DFT results

Task: estimate the LAK ΔSCF on r2SCAN geometries result for a Zn atom (neighbours O at 1.88, 1.92, 2.03 and 2.16 Å; nearest metal In at 3.09 Å; 3.86 Å from the defect) at an O vacancy (charge +2; the missing O was bonded to 3 In and 1 Zn; nearest metals In at 2.4 Å, In at 2.6 Å, Zn at 2.8 Å, In at 3.2 Å and Zn at 3.3 Å) in low-density non-crystalline InGaZnO4 (mass density 5.24 g/cm³) (remark: not checked against measurements; a learned potential made the glass; includes a lasting rearrangement of the glass; without the cell's charged background, about 0.2 eV higher per unit of positive charge).
Answer: core-level Zn 2p binding-energy shift (relative to its element's mean in the defect-free film) -0.75 eV